DFT results

| formula | space group | system | functional | remark | result |
|---|---|---|---|---|---|
| Cu (fcc) STGB Σ13 [1̄11] (431) | - | - | LAK + Landauer transport | the same calculation in r2SCAN missed its lab check | specific resistance 0.147 fΩ m²; R̄ 14.5 %; Landauer conductance divided by cross-sectional area 0.9875 ×10¹⁵ S/m² |
| ZnInGaO4 | R3m | Nb on Zn's site, ordered model, charge +3, no free-carrier scattering, 1e20 defects/cm³, averaged over directions | HSE06 (partly with r²SCAN force constants) + T-matrix and Boltzmann transport | the same calculation in r2SCAN missed its lab check on dopants that give free carriers; the defect's scattering is probably a little low; the real, disordered material conducts heat much less well | κph at room temperature for a 20 nm phonon-boundary scattering length 4.75 W/(m·K); κph at room temperature for a 100 nm phonon-boundary scattering length 7.55 W/(m·K); κph at room temperature for a 1000 nm phonon-boundary scattering length 12.0 W/(m·K) |
| gas-phase dissociation MoCl4(PMe3) → MoCl3(PMe3) + Cl | - | - | ωB97M-V//ωB97X-D3(BJ) | not checked against measurements; a ground state's spin is unsure | ΔE_diss(0 K) 3.29 eV |
| the gas-phase reaction CrCp(CO)2(NO) → Cr(CO)2(NO) + Cp | - | - | ωB97M-V//PBE0-D3(BJ) | not checked against measurements; the functionals disagree widely; spin-contaminated | enthalpy of bond dissociation at 298 K 404.1 kJ mol⁻¹; ΔGr at 298 K and 1 bar 331 kJ mol⁻¹; ΔGr at 500 K and 1 bar 281 kJ mol⁻¹; ΔGr at 700 K and 1 bar 231 kJ mol⁻¹ |
| polar orthorhombic (Pca21) ZrO2 with Ta on 12.5% of the cation sites and compensating vacancies on 3.12% of the cation sites | - | stress-free, one quasi-random Zr27Ta4O64 cell, uniform polarization reversal through the tetragonal structure | HSE06 on r²SCAN+rVV10 geometries | - | theoretical E_gap (at the transition state) 5.2 eV |
| CaSi | Cmcm | 0.2 at.% excess Ca | r²SCAN + transition-state theory with r²SCAN vibrations | this method missed its lab check on diffusion in compounds; a lower path may exist; uses lower magnetic states in which it wasn't relaxed | Ea of the net-transport (non-tracer) diffusivity of Ca along a at 300 °C 2.44 eV; log10 D_Ca (cm²/s) at 100 °C, ∥ a, net transport, not tracer -39.6; log10 D_Ca (cm²/s) at 300 °C, ∥ a, net transport, not tracer -27.3; log10 D_Ca (cm²/s) at 400 °C, ∥ a, net transport, not tracer -24.2; Arrhenius prefactor of the a-axis net-transport (non-tracer) diffusivity of Ca 1e-06 cm²/s; ΔV* for Ca diffusion ∥ a (net transport, not tracer) 0.06 atomic volumes |
| ScSi(111) | Cmcm | outer planes as cut: Si/Si/Sc/Sc at depths of 0.0/1.7/1.9/2.5 Å, axes: 4.0 × 9.9 × 3.7 Å | r²SCAN+rVV10//rev-vdW-DF2 | not checked against measurements | electron work function 5.1 eV |
| amorphous InGaZnO_x (In/Ga/Zn molar ratio 1/1/2) | - | O atom (bonded to 2 In, 1 Ga and 1 Zn; 2.99 Å from the defect) at an O vacancy (charge 0; the missing O was bonded to 1 In, 1 Ga and 2 Zn; nearest metals Zn at 1.8 Å, Ga at 2.1 Å, In at 2.5 Å, Zn at 2.6 Å and Zn at 2.9 Å) | DFT-r2SCAN | such values missed their lab check; a learned potential made the glass | ¹⁷O quadrupole coupling constant (C_Q) -2.74 MHz; electric-field-gradient (EFG) asymmetry η 0.56 |
| B-Nb2O5 | C2/c | Gd on Nb's site | DFT-HSE06 | a charge may not be stable; the host's gap is unsure; 4f levels left out | (0/-) charge transition level above the VBM 1.14 eV; (0/-) charge transition level below the CBM 3.03 eV; (-/2-) charge transition level above the VBM 1.16 eV; (-/2-) charge transition level below the CBM 3.02 eV |
| gas-phase reaction SnCl(OiPr)3 → SnCl(OiPr)2 + OiPr | - | - | a collision-limit estimate on CCSD(T)//PBE0-D3(BJ) | not checked against measurements | log10 of the upper limit to the high-pressure-limit rate constant (s⁻¹) at 200 °C -15.7; log10 of the upper limit to the high-pressure-limit rate constant (s⁻¹) at 300 °C -9.3; log10 of the upper limit to the high-pressure-limit rate constant (s⁻¹) at 400 °C -4.7 |
| H-terminated Si₀.₅Ge₀.₅(100)-(2×1) surface with one H per dimer atom | - | etch step (*Ge)(*Si)SiF2 + HF(g) → (*Si)SiF3 + *GeH (HF breaking the Si-Ge back bond; once the site has reacted with 1 HF), site where one silicon atom initially binds F, F, Si and Ge at 1.60, 1.60, 2.35 and 2.38 Å respectively, in-plane cell area 1.22 nm² | RPBE//r²SCAN+rVV10 | r2SCAN+rVV10 missed its lab check on barriers; one random arrangement of the alloy | activation energy Ea, referenced to the adsorbed state 1.43 eV; relative energy of the transition state, with the separated reactants as zero 1.52 eV; Ea,rev 2.05 eV; highest overall barrier between any state and a later state on the energy profile 1.52 eV |
| α-Al₂O₃ | R3̄c | Cr_Al, spin magnetic moments of 2 and 3 μB in charge states +1 and 0, respectively | DFT-r2SCAN | such energies were too low in their lab check | vertical emission energy for recombination of a conduction band electron with the defect in charge state +1 4.98 eV; E_abs for electron photoemission to the conduction band from q = 0 (vertical) 7.04 eV; vertical emission energy for radiative hole capture at charge state 0 0.11 eV; Franck-Condon photoionization energy for hole release from charge +1 2.17 eV |
| C₄RhSc₃ | Immm | r2SCAN-relaxed structure, a < b < c | LAK + Boltzmann transport with a constant mean free path | the same calculation in r2SCAN missed its lab check; the lattice has imaginary phonons at 295 K in one or more functionals; a component's sign depends on the scattering that is assumed; so anisotropic that a polycrystal's value can lie far from the mean | ordinary Hall coefficient for B ∥ a and ωcτ ≪ 1 at 295 K (RH < 0 for electrons) -3.55 ×10⁻¹⁰ m³/C; weak-field ordinary Hall coefficient at 295 K with the magnetic field along the b axis 6.75 ×10⁻¹⁰ m³/C; 295 K low-field ordinary Hall coefficient (B along c, electrons negative, holes positive) 3.05 ×10⁻¹⁰ m³/C; orientation-averaged normal Hall coefficient at 295 K (low field, negative for n-type conduction) 2.08 ×10⁻¹⁰ m³/C |
| neodymium-doped Hf₀.₅Zr₀.₅O₂ in the polar Pca2_1 phase, Nd on 18.8% of cation sites with compensating V_O on 4.69% of O sites | - | no applied stress, one SQS realization with cell contents Hf₁₃Zr₁₃Nd₆O₆₁ | r²SCAN+rVV10 | the polar phase is strongly distorted | mean Z* of Nd 4.12 e; mean Z* of Hf 5.20 e; mean Z* of Zr 5.29 e; mean Z* of O -2.64 e |
| amorphous InGaZnO_x (In/Ga/Zn molar ratio 2/2/1) | - | O atom (bonded to 3 In and 1 Ga; to 2 In and 1 Ga without the defect; 3.74 Å from the defect) at interstitial H (charge -1; as a hydroxyl; nearest metals In at 2.6 Å, In at 2.6 Å, In at 2.8 Å, Zn at 3.1 Å and In at 3.2 Å) | DFT-r2SCAN | such values missed their lab check; a learned potential made the glass; metals trap two of the electrons, and in HSE06 such forms are almost never as stable as charge +1; includes a lasting rearrangement of the glass | ¹⁷O quadrupole coupling constant (C_Q) -4.55 MHz; electric-field-gradient (EFG) asymmetry η 0.74 |
| ZrTi2Ni9 | R-3m | r2SCAN structure | r²SCAN with spin–orbit coupling | - | (ρ₀λ)_a, constant mean free path 64.0 ×10⁻¹⁶ Ω m²; ρλ along the c axis at constant λ 30.8 ×10⁻¹⁶ Ω m²; ρλ (constant λ, from direction-averaged σ) 47.1 ×10⁻¹⁶ Ω m² |
| gas-phase reaction [Zn(OMe)2]2 → 2 Zn(OMe)2 | - | - | a collision-limit estimate on ωB97M(2)//PBE0-D3(BJ) | not checked against measurements | log10 of the upper limit to the high-pressure-limit rate constant (s⁻¹) at 200 °C -0.6; log10 of the upper limit to the high-pressure-limit rate constant (s⁻¹) at 300 °C 2.7; log10 of the upper limit to the high-pressure-limit rate constant (s⁻¹) at 400 °C 5.0 |
| gas-phase reaction Ir(C5Me5)(CO)2 → Ir(CO)2 + C5Me5 | - | - | a collision-limit estimate on ωB97M-V//PBE0-D3(BJ) | not checked against measurements; spin-orbit coupling is treated only roughly | log10 of the upper limit to the high-pressure-limit rate constant (s⁻¹) at 200 °C -21.6; log10 of the upper limit to the high-pressure-limit rate constant (s⁻¹) at 300 °C -14.3; log10 of the upper limit to the high-pressure-limit rate constant (s⁻¹) at 400 °C -9.2 |
| HfO₂/SiO₂/Si(110) | - | Si atom (bonded to 3 Si at 2.33 to 2.36 Å; 0.0 Å from the defect's centre; 0.4 Å into the Si from the Si/SiO2 interface at the channel's upper face) at a Si dangling bond (backed by three Si, a centre of the Pb family) (charge -1; 0.4 Å into the Si from the Si/SiO2 interface at the channel's upper face) in a stack | HSE06 ΔSCF | atoms' shifts narrowly missed their lab check; one small model of the interface; the frozen core made Si's shifts 12% too large in test molecules | Si 2p chemical shift relative to the same atom in the absence of the defect -1.46 eV |
| AsIn₄P₃ | P4̄3m | Sn_P, alloy with an ordered atomic arrangement | r²SCAN+rVV10 | - | QTAIM charge of the Sn atom with the defect in the +1 charge state -0.16 e; QTAIM charge of the Sn atom with the defect in the 0 charge state -0.26 e; QTAIM charge of the Sn atom with the defect in the -1 charge state -0.34 e |
| amorphous-phase HfF₄ | - | ligand transfer F* + HCl → Cl* + HF, which hands Cl to a top Hf atom (originally bonded to 6 F), cell area 1.39 nm² | rev-vdW-DF2//r²SCAN+rVV10 | not checked against measurements; one site of one small amorphous model | adsorption energy before reaction (negative if bound) -0.42 eV; reaction energy ΔE = E(separated products) − E(separated reactants) 0.21 eV; energy change from the separated reactants to the products as adsorbed, desorption not included -0.22 eV; product desorption energy 0.43 eV |
| clean c-TaN(100) with a distorted structure | - | surface Ta atom (bonded to 5 N, and to Xe of the adsorbate; 0.7 Å below the adsorbate-free surface's top heavy atom) beside reacted XeF2 (split into Xe (on Ta) and 2 × F (on Ta)), at a coverage of 0.65/nm² | PBEsol ΔSCF on r²SCAN+rVV10 geometries | its lab check passed, but had no case like this; the thin slab distorts; the surface is metastable, as it has a lower form; the slab is probably too thin, so it may be 0.4 eV off; other products may be lower | Ta 4f7/2 chemical shift referenced to the substrate's own Ta 4f7/2 line -0.07 eV |
| amorphous InGaZnO_x (In/Ga/Zn molar ratio 2/1/1) | - | In atom (bonded to 5 O at 2.07 to 2.32 Å) (the lower in coupling of 2 such), quenched, defect-free, sample ID 7 | LAK on r²SCAN geometries | such values missed their lab check, which had only other elements; a learned potential made the glass; the sign means little, as η is near 1 | ¹¹⁵In quadrupolar coupling constant C_Q -168 MHz |
| ligand substitution [Sn(H₂O)₅]²⁺ + C₃H₄N₂ ⇄ [Sn(C₃H₄N₂)(H₂O)₃]²⁺ + 2 H₂O in aqueous medium | - | ligand, in any protonation state: pyrazole | r²SCAN-D4/SMD//B3LYP-D4 with 12 explicit outer waters | the same calculation in ωB97M-V/SMD missed its lab check; the method's mean absolute error on like measurements is 1.9 log units | log₁₀ K_bind (25 °C) 0.1 |